YScIn2N4 (space group Pmm2) was studied in PET-OMat-S+D3(BJ) (machine-learned potential), where its lowest zone-centre optic mode frequency (negative when imaginary) equals 102.9 cm-1.